First-principles data

RbKCaH4 (I4mm, tetragonal)
functional: r²SCAN
distance to the convex hull: 18 meV/atom
E_coh per atom: 2.29 eV per atom
volumetric mass density: 1.96 g/cm³